Q: What does HSE give for a substitutional Zr impurity at the Gd site (ZrGd) in GdB4 (gadolinium tetraboride) (P4/mbm) (1/8 substitution)?
A: The average DOS within approximately ±0.4 eV of the Fermi level is 0.099 states/eV per atom, the spin polarization near the Fermi level is -6.59 %, the total spin moment m_s of the cell is 49.02 μB and the highest spin moment of any atom is 7.031 μB.

Q: What does r²SCAN give for a (110) slab of CoNi5Cu4 (P4/mmm) (3.5 Å thick)?
A: The average DOS within approximately ±0.2 eV of the Fermi level is 0.925 states/eV per atom and the highest spin moment of any atom is 2.119 μB.

Q: What does PET-OMat-S (machine-learned potential) give for ordered LaP0.5As0.5 (P4/mmm) (remark: without LO-TO splitting)?
A: The highest Γ-point phonon frequency is 180 cm^-1.

Q: What does HSE12 give for a substitutional P impurity at the As site (PAs) in Sc4AsSe3 (I4/mmm) (1/4 substitution)?
A: The average DOS within approximately ±0.4 eV of the Fermi level is 0.312 states/eV per atom.

Task: estimate the HSE12s result for a (001) film of Ti2Co (~10 Å thick ({100} of the parent cubic lattice), outermost Ti replaced by Zr).
Answer: average DOS within approximately ±0.2 eV of the Fermi level 0.501 states/eV per atom, spin polarization near the Fermi level 32.33 % and highest spin moment of any atom 1.836 μB

Q: What does HSE06+D3(BJ) give for a sheet of Ni2SnTe2 (P6_3/mmc) (1L nanosheet)?
A: The average DOS within approximately ±0.2 eV of the Fermi level is 0.324 states/eV per atom.

Q: What does HSE give for a (101) slab of Ti4Nb3 (I4/mmm) (9.7 Å thick)?
A: The average DOS within approximately ±0.2 eV of the Fermi level is 1.084 states/eV per atom.

Task: estimate the PET-OMAD-S (machine-learned potential) result for Mg3CTe (Pm-3m).
Answer: V/N 18 A^3/atom

Task: estimate the r²SCAN result for CdHg4SeSTe3 (Pm).
Answer: excess enthalpy over a mechanical mixture of R3m CdHg4Se2Te3 and R3m CdHg4S2Te3 -0.348 meV atom⁻¹

Task: estimate the mBEEF result for a (100) slab of La2Pd2Te (P4/mbm) (7.8 Å thick).
Answer: average DOS within approximately ±0.2 eV of the Fermi level 0.580 states/eV per atom

Task: estimate the HSE result for a neutral Ca vacancy in CaPt3P (Pm) (30-atom cell, from the pure elements) (remark: doubtful: it includes the strain energy of another functional's geometry).
Answer: formation energy E_f 3.5 eV

Task: estimate the HISS result for the (100) surface of Mg2Cd3Se2Te3 (Imm2) (4.5 Å film).
Answer: calculated energy band gap 3.0 eV

Task: estimate the r²SCAN result for a (010) slab of Ta2NbW3 (Cmmm) (6.8 Å thick).
Answer: ⟨d_NN⟩ 2.760 Å, height difference between the highest and lowest nuclei in the film 4.545 Å and shortest interatomic distance 2.746 Å

Task: estimate the r²SCAN result for a neutral vacancy on the Ni sublattice (VNi) (next to 4 Ni and 8 Pt) in NiPt (C2/m) (32-atom host supercell).
Answer: average DOS within approximately ±0.4 eV of the Fermi level 1.042 states/eV per atom, spin polarization near the Fermi level -48.32 %, total spin moment m_s of the cell 18.11 μB and highest spin moment of any atom 1.058 μB

Q: What does SevenNet-0 (machine-learned potential) give for a substitutional Al impurity at the Zn site (AlZn) in Gd2ZnO4 (C2/m) (1/4 substitution)?
A: The substitution energy E_sub is -2.8 eV.

Q: What does PET-OMat-S (machine-learned potential) give for a neutral V vacancy (next to 8 V) in V3Ru (Fm-3m) (32-atom cell, Ru-rich)?
A: The formation energy E_f is 1.9 eV.

Q: What does HSE give for a substitutional Ti impurity at the Cu site (TiCu) in stannite Cu2HgSnSe4 (I-42m) (1/8 substitution) (remark: doubtful: it includes the strain energy of another functional's geometry)?
A: The substitution energy E_sub is 0.2 eV.

Task: estimate the PBEsol+D3(BJ) result for a substitutional Ge impurity at the B site (GeB) in Ca3BSbO3 (P6_3/mmc) (1/6 substitution).
Answer: total spin moment m_s of the cell 1.002 μB and highest spin moment of any atom 0.196 μB

Q: What does HISS give for the (110) surface of RbAgC2 (P4/mmm) (12.6 Å film)?
A: The calculated energy band gap is 4.0 eV.

Q: What does r²SCAN give for neutral Rh on the Pd site (RhPd) in RhPdZnGa (P4mm) (32-atom host supercell)?
A: The average DOS within approximately ±0.4 eV of the Fermi level is 0.293 states/eV per atom.

Task: estimate the GGA-PBEsol result for neutral N at an interstitial site (N(i)) in YPd9In2 (P4/mmm) (24-atom host supercell).
Answer: average DOS within approximately ±0.4 eV of the Fermi level 0.457 states/eV per atom

Task: estimate the r²SCAN result for a (010) slab of Ga3NPAs (Imm2) (5.5 Å thick).
Answer: VBM depth below vacuum 4.9 eV

Experiment gives SiO2 (quartz, P3121) a refractive index of 1.55 (visible range).
Q: What does GGA-PBEsol give for beta-cristobalite silicon dioxide (I-42d)?
A: The photon energy at which the absorption coefficient reaches 10 μm⁻¹ is 7.680 eV, the reflectance at 589 nm is 4.264 %, the n at 589 nm is 1.520, the k (589 nm) is 0.000, the n at 193 nm is 1.701 and the k (193 nm) is 0.002.

Q: What does r²SCAN give for a substitutional Se impurity at the O site (SeO) (2-fold site) in Rb3NaW2O8 (P-3m1) (1/24 substitution)?
A: The substitution energy E_sub is 2.8 eV.